| Compound | Space group | Case | Functional | Remark | Result |
|---|---|---|---|---|---|
| ScTiCoZn | #99 | at the lattice parameters of ScZrCoZn | DFT (PBEsol) | - | calculated VBM–CBM gap 0.0 eV |
| Rh₄Ni₂In₂BC | #139 | - | WC | doubtful: it includes the strain energy of another functional's geometry | enthalpy of formation -0.2 eV per atom |
| Au2AlGaO4 | R-3m | - | r2SCAN meta-GGA | - | Debye temperature (elastic) 386.1 K |
| Zr₄TiAl₃ | #69 | - | r2SCAN meta-GGA | - | total magnetic moment per atom 0.2 μB/atom |
| Ag₃CuBr₈ | #166 | at 2 GPa | DFT (PBEsol) | - | D(E) averaged from about 0.4 eV below to about 0.4 eV above E_F 0.797 states/eV per atom |
| AgCuIn | P-6m2 | - | DFT (PBEsol) | - | D(E) averaged from about 0.4 eV below to about 0.4 eV above E_F 0.233 states/eV per atom |
| Ga8Si3GeO4 | C2 | -1.5% biaxial strain in the (100) plane | PET-MAD-S 1.6 (machine-learned potential) | - | volume per atom 16 Å³ per atom |
| ordered Ga₀.₆₂₅Al₀.₃₇₅As | #160 | - | DFT (PBEsol) | - | volume per atom 23 Å³ per atom |
| Na4Li4HfZrO8 | P-1 | - | r2SCAN meta-GGA | - | calculated VBM–CBM gap 4.0 eV |
| Mo₄Ag | #87 | - | DFT-LDA | - | volume per atom 15 Å³ per atom |
| fcc Ga | - | - | RPA@r2SCAN | - | total-energy difference E − E_Pa-3 -34.45 meV atom⁻¹ |
| In₅Ga₃As₅Sb₃ | #160 | -2.4% biaxial strain parallel to (0001) | CHGNet 0.3.0+D3(BJ) (machine-learned potential) | doubtful: it relaxed to a cell whose proportions differ from the given one's by over 8% | volume per atom 27 Å³ per atom |